Calculated properties

When RuNiSi2 in P4/mmm (at 1.5 GPa) is calculated with GGA-PBEsol, the wavenumber of the lowest-lying optical phonon at the Brillouin zone centre (negative if imaginary) is 130.1 cm^-1.
When Mo1 S8 W3 in Pmm2, no. 25 (+0.8% biaxial strain in the (010) plane) is calculated with PBE+D3(BJ), the harmonic mean of the directional hole effective masses is 0.631 m0, the strain energy is 2.048 meV per atom and the avg. in-plane stress (+ = tension) is 2.316 GPa.
When S3 Se1 Sn1 Zr1 in P3m1, no. 156 (+0.75% uniaxial strain along [1-100]) is calculated with PBE+D3(BJ) (remark: doubtful), the m_e* is 0.44 m0.
When YSc4InN6 in C2/m is calculated with SevenNet-0 (machine-learned potential), the bulk modulus B is 189 GPa.
When Ga1 In1 O6 Sc2 in P-3m1, no. 164 (+1.6% biaxial strain in the (0001) plane) is calculated with rSCAN, the harmonic mean of the directional hole effective masses is 0.725 m0.
When H6 La1 O6 Y1 in P-6, no. 174 (+1.2% biaxial strain in the (0001) plane) is calculated with GGA-PBE, the calculated band-gap energy is 3.8 eV.
We ran r²SCAN on Co3 Ge1 Si2 Sn1 V3 in Pm, no. 6 (remark: doubtful: it includes the strain energy of another functional's geometry) and found that its formation enthalpy is -0.2 eV atom⁻¹.
We ran r²SCAN+SOC on Ba1 Hf2 O6 Pb1 in P4/mmm, no. 123 (-0.8% biaxial strain in the (001) plane) and found that its m_e* is 0.98 m0.
We ran PBE+D3(BJ) on Al2 As1 Ga1 N2 in Cm, no. 8 (remark: doubtful: it includes the strain energy of another functional's geometry) and found that its formation enthalpy is -0.6 eV atom⁻¹.
We ran DFT-LDA on ScSbSe2Te in R3m (remark: doubtful: it includes the strain energy of another functional's geometry) and found that its formation enthalpy is -0.9 eV atom⁻¹.
When HfO2 in Pca21 is calculated with GGA-PBEsol (remark: without LO-TO splitting), the highest-frequency Γ mode without LO–TO splitting is 736 cm^-1. Measurements on HfO2 (monoclinic, P21/c) find a highest zone-centre phonon of 774 cm⁻¹ (highest Raman-active mode, Raman spectroscopy).
We ran GGA-PBEsol on Sc4Ga3AlN8 in P3m1 and found that its harmonic mean of the directional hole effective masses is 3.477 m0.